With r2SCAN+D3(BJ), we obtain for Hf2 Pt1 Se7 Te1 Zr1 (Pm) a mixing energy relative to Hf2Zr2Se7Te and Hf2Pt2Se7Te in the Pm structure of 24.75 meV per atom.